At the r²SCAN+rVV10 level, a freestanding (0001)-oriented film of wurtzite AlN (P63mc, 6 cation layers thick) (2×2 cell, with 2 × (F⁻ added on the positive face and H⁺ added on the negative face) per 33 Å² cell) (remark: not checked against measurements) shows a distance between cation planes 1 and 2, counting from the positively polarised side of 2.350 angstrom, a distance between cation planes 2 and 3, counting from the positively polarised side of 2.436 angstrom, a distance between cation planes 3 and 4, counting from the positively polarised side of 2.430 angstrom, a distance between cation planes 4 and 5, counting from the positively polarised side of 2.435 angstrom and a distance between cation planes 5 and 6, counting from the positively polarised side of 2.412 angstrom.
According to r²SCAN+rVV10, a freestanding (-111)-oriented monoclinic HfO2 (P21/c) thin film with a thickness of 2 cation layers (with 4 H2O taken up on each face per 44 Å² cell) (remark: not checked against measurements) has an average M–OH bond length for surface OH coordinated to 2 cations of 2.18 angstrom, a mean QTAIM charge of surface OH with 2 nearest-neighbour cations of -0.69 e, an average charge from Bader analysis for surface H2O not attached to any cation of -0.02 e, a mean H2O–cation bond distance for surface H2O with 1 cation neighbour of 2.33 angstrom and an average net charge from Bader analysis of surface H2O coordinated to 1 metal center of 0.00 e.
According to DFT-r2SCAN, O at an interstitial site in amorphous In-Ga-Zn oxide (In:Ga:Zn = 2:1:1 at. ratio) (charge -1, with O bonded to In at 2.25 Å, In at 2.26 Å, Zn at 2.35 Å) (remark: a learned potential made the glass) has an AIM charge q(O) of that atom of -0.88 e.
At the LAK on r²SCAN geometries level, a Zn atom (bonded to 4 O; 3.29 Å from the defect) at an O vacancy holding one H (charge -1; as H on metal; the missing O was bonded to 1 In, 1 Ga and 1 Zn; nearest metals Ga at 1.8 Å, Zn at 2.1 Å, In at 2.6 Å, Zn at 2.7 Å and Zn at 3.3 Å) in amorphous-phase InGaZnO4 (remark: such values missed their lab check; a learned potential made the glass; it may ionize in a larger cell; metals trap two of the electrons, and in HSE06 such forms are almost never as stable as charge +1; includes a lasting rearrangement of the glass) shows a zinc-67 quadrupolar coupling C_Q of 44.4 MHz.
According to r²SCAN+rVV10, Hf0.25Zr0.75O2 (Pbcn, SG 60) (stress-free, one quasi-random Zr24Hf8O64 cell) has an effective number of nearest neighbors of Hf of 5.8, a mean bond distance of Hf to its bonded neighbours of 2.081 angstrom, an effective number of nearest neighbors of Zr of 5.8, a mean bond distance of Zr to its bonded neighbours of 2.096 angstrom, an effective number of nearest neighbors of O of 2.9 and a mean bond distance of O to its bonded neighbours of 2.092 angstrom.
According to RPBE, substitutional Ni on the Si sublattice paired with a single Si vacancy in orthorhombic Ni2Si [Pnma, orthorhombic] (remark: the same calculation in r2SCAN missed its lab check on diffusion in compounds; a lower path may exist) has an E_m (∥ a) of 2.03 eV, a diffusion activation energy Q along the a axis, defect formation plus migration, stoichiometric composition at 300 °C of 3.71 eV, an activation energy for migration along [001] of 2.12 eV and an activation energy for diffusion along c (formation + migration), stoichiometric crystal at 300 °C of 3.81 eV.
At the DFT-PBEsol level, HfO2 (polar orthorhombic Pca2₁) doped with La on 6.25% of the cation sublattice and charge-balanced by vacancies on 1.56% of O sites ((001) film at -3% biaxial strain, one quasi-random Hf30La2O63 cell) (remark: not checked against measurements) shows a lattice constant a of 5.101 angstrom, a unit-cell dimension along the b axis of 4.892 angstrom and a cell parameter c of 5.202 angstrom.
According to DFT-r2SCAN, the Σ17 (223)[1-10] symmetric tilt grain boundary in diamond-cubic Si (remark: from thin grains and few k-points, so it can be tenths of an eV off; a lower structure may exist; may depend on the cell's size) has a calculated Eg of 0.99 eV.
At the DFT-r2SCAN level, a Ga atom (bonded to 4 O; 3.55 Å from the defect) at an O vacancy (charge +2; the missing O was bonded to 3 Ga; nearest metals Ga at 2.1 Å, Ga at 2.6 Å, Ga at 2.7 Å, Ga at 3.1 Å and Ga at 3.4 Å) in a-InGaO (In:Ga = 1:5) (remark: such values missed their lab check; a learned potential made the glass; includes a lasting rearrangement of the glass) shows a ⁷¹Ga NMR quadrupolar coupling parameter C_Q of -18.4 MHz and an asymmetry η_Q of the quadrupole coupling tensor of 0.15.
At the harmonic transition-state theory on optB88-vdW//rev-vdW-DF2 level, the surface reaction BH3_ads → BH2_ads + H_ads on Rh(111) with 4.0 × 10¹⁴ cm⁻² of preadsorbed Cl (1.01 nm² cell) (remark: the same calculation in rev-vdW-DF2 missed its lab check on clean surfaces' barriers; any barrier to entering the layer is left out) shows a log10 of the probability of reaction per impinging gas molecule at 300 °C, provided the layer does not block it of 0.0.
At the rev-vdW-DF2 level, CHCOH* → CCOH* + H* on Ir(211) (remark: not checked against measurements) shows a reaction energy at infinite separation of the adsorbed species of -0.20 eV.
According to DFT-PBEsol, Si/C co-substituted wurtzite Al0.75Sc0.25N (2.08% of cation sites Si, 2.08% of anion sites C) (stress-free, one quasi-random Al35Sc12SiCN47 cell) (remark: not checked against measurements) has a lattice constant a of 3.227 angstrom and a cell parameter c of 4.986 angstrom.